Calculations on alpha-cristobalite germania with HSE06 hybrid DFT yield a calculated E$_g$ (direct) of 5.119 eV. Experimentally, GeO2 (rutile, P42/mnm) has a band gap of 4.68 eV.
With HSE06@PBE, we obtain for a two-dimensional (2D) nanosheet of In6TeSSe4 (Cm, no. 8) (2 layers thick) a calculated E$_g$ (direct) of 1.639 eV.